Computed values

When a bilayer of GaSe-type Ga2SSe (S-Ga-Ga-Se from the bottom) on H-MoTe2 in AbA AbbA stacking (sites lettered from the bottom, anions in capitals, strained to a common lattice) is calculated with HSE06-D3(BJ) on r2SCAN+rVV10 geometries (remark: not checked against measurements; sensitive to the layer spacing, which this method didn't relax), the energy relative to AbA BccB stacking is 129.39 meV per unit cell.